Calculations on a sulfur–oxygen defect pair (S_C–O_C) in diamond (carbon) (charge +2, atom: C with 3 C at 1.51 to 1.54 Å and 1 O at 1.52 Å, 1.5 Å from the defect) with PBEsol ΔSCF on r2SCAN geometries (remark: such values missed their lab check; one k-point can split like atoms by about 0.3 eV) yield a C 1s binding energy shift with respect to the pristine bulk of 3.42 eV.